According to r²SCAN, Ni3Pd3InSn [Pm] has a mean bond length at the Ni site for 12-fold coordination of 2.724 Å and a mean bond length at the Pd site for 12-fold coordination of 2.736 Å.
At the GGA-PBEsol level, Al4Cu6NiCo [C2/m] shows a mean bond length at the Ni site for 12-fold coordination of 2.573 Å and a mean bond length at the Co site for 12-fold coordination of 2.575 Å.
According to r²SCAN, Cu8NiCoPt4 [P2/m] has a mean bond length at the Ni site for 12-fold coordination of 2.578 Å and a mean bond length at the Co site for 12-fold coordination of 2.581 Å.
At the GGA-PBEsol level, Pd3Ni2Fe3 [Cmmm] shows a mean bond length at the Ni site for 12-fold coordination of 2.604 Å.
At the r²SCAN level, NiAlMoW5 [Pmm2] shows a mean bond length at the Ni site for 12-fold coordination of 2.755 Å.
According to r²SCAN, Ir4Pt4Cu3Ni3 [P1] has a mean bond length at the Ni site for 12-fold coordination of 2.649 Å.
According to r²SCAN, Pt3NiCo4W4Ti4 [Immm] has a mean bond length at the Ni site for 12-fold coordination of 2.655 Å.
According to GGA-PBEsol, PdNi3Y4As4 [Pmm2] has a mean bond length at the Ni site for 12-fold coordination of 3.058 Å.